DFT (PBEsol) gives a (100)-oriented surface of K2CaSn2S4 (C2/m) (13.0 Å film) a theoretical bandgap energy of 1.18 eV.